We ran r2SCAN on r2SCAN+rVV10 geometries on the reaction B-N + NH3 → B-NH2 + H-N of one molecule with one B-N bond in SiBCN (amorphous, 8 at% H, model formula Si28B24N54C8H10) (one typical scissile bond of 1.58 Å, first coordination shell of the attacked B: 3 N, of the leaving N: 3 B, 1 Si at 103°, 106° and 136° from the bond) (remark: not checked against measurements; the glass is a bond-switching model; other bonds change too; this glass's gap and easiest reactions may be those of defects) and found that its insertion energy of the intact molecule from the gas phase to a site beside the bond in the empty glass is -0.01 eV.